Calculated properties

Compound & Space group & System & Theory & Remark & Result \\
\hline
W(110), with half a layer of O in threefold hollows (2×1) & - & band of the antisymmetric W-O stretch of O bonded to three W (the lower in wavenumber of 2 such; 8 modes per cell), 1.1 nm² cell & PBEsol & not checked against measurements & infrared intensity (per cell, field normal to the surface) 4.8 km/mol \\
amorphous Si$_{3}$N$_{4}$ with surface concentrations [F] = 4.3 nm⁻² and [NH] = 4.3 nm⁻² & - & etch step (*N)SiF3 + HF(g) + HF(g) → *NH + HF(g) + SiF4(g) (HF breaking the last Si-N back bond, with a second HF as the proton's relay; once the site has reacted with 2 HF), at the Si that starts bonded to F at 1.57, F at 1.57, F at 1.58 and N at 1.68 Å, whose 1.68 Å bond breaks, 1.16 nm² cell & transition-state theory on RPBE//r2SCAN+rVV10 & r2SCAN+rVV10 missed its lab check on barriers; a higher saddle may lie on the way; a lower adsorbed state, with the proton already passed, may exist; its edge-sharing tetrahedra may be unusually reactive; one patch of a glass that a learned potential made; one site of one small amorphous model; the reference surface relaxed to a lower form; the surface is metastable, as it has a lower form & log10 of the rate constant of crossing the barrier in s⁻¹ (from the adsorbed state, 25 °C) -8.1; log10 of the rate constant of crossing the barrier in s⁻¹ (from the adsorbed state, 250 °C) 0.1 \\
amorphous InGaZnO$_{4}$ & - & O atom (bonded to 1 In and 3 Zn; 2.90 Å from the defect) at an O vacancy holding one H (charge -1; as H on metal; the missing O was bonded to 1 In and 3 Zn; nearest metals In at 1.4 Å, Zn at 2.2 Å, Zn at 2.4 Å, Zn at 3.0 Å and In at 3.2 Å) & LAK on r2SCAN geometries & such values missed their lab check; a learned potential made the glass; metals trap two of the electrons, and in HSE06 such forms are almost never as stable as charge +1; includes a lasting rearrangement of the glass & quadrupole coupling C_Q of ¹⁷O 0.91 MHz \\
ScAl7N8 & Cm & interstitial C, an ordered alloy & DD-RSH-CAM & a lower state may be missing; this method missed its lab check on levels & emission width at 300 K (hole capture at charge 0) 0.86 eV \\